* Ni4SiHf3 [Pm]: PBEsol density of states within about 0.2 eV of the Fermi level 0.586 states/eV per atom